{"formula": "monoclinic HfO2(-111), bare before 0.8 nm⁻² of HCl was added", "case": "recoil ejection of Cl from the surface, outward normal impulse on an outermost chlorine atom bound to the surface via 3 hafnium neighbors, recoil energy 6.194 eV, one trajectory in a 1.31 nm² simulation cell at 0 K", "xc": "r2SCAN molecular dynamics", "gain in potential energy (at 8.8 fs) [eV]": 0.55, "gain in potential energy (at 19.3 fs) [eV]": 1.46, "gain in potential energy (at 29.8 fs) [eV]": 2.15, "gain in potential energy (at 40.3 fs) [eV]": 2.64, "gain in potential energy (at 52.3 fs) [eV]": 3.05}